First-principles data

Crystal; Symmetry; System; Method; Remark; Result
FeCo9; P-6m2; -; MEAM (force field); -; bulk modulus 198 GPa
Ba2AuSe; Cmcm; -; r²SCAN+D3(BJ)+SOC; -; density of states within about 0.2 eV of the Fermi level 0.534 states/eV per atom
MoNi2; I4/mmm; -; MACE-MPA-0 (machine-learned potential); without LO-TO splitting; top optical phonon 211 cm-1
SrSbAsO6; P312; (11-20) face, 10.2-Å-thick slab; HSEsol; -; calculated smallest direct gap 4.176 eV
HfZr2PtAu2Al3; Amm2; Cu on the Au site (Cu_Au), 1/8 substitution; GGA-PBEsol; -; substitution energy 0.81 eV
LaAuZn2Ge; I4mm; Pt on the Au site (Pt_Au), 1/5 substitution; r2SCAN meta-GGA; -; substitution energy -0.73 eV
ZrTi2Fe3; P4/mmm; -; HSE06 hybrid DFT; -; calculated band gap 0.00 eV
D022 vanadium trialuminide; -; Cr on the vanadium site (Cr_V), dopant: Cr, 11.1%; DFT-LDA; -; "density of states within about 0.4 eV of the Fermi level 0.322 states/eV per atom; spin polarisation near the Fermi level 10.81 %; net spin moment of the cell 0.610 μB; largest spin moment on one atom 0.952 μB"